First-principles data

formula; symmetry; method; mean ε∞
BaAgIrF6; P312; r²SCAN; 2.50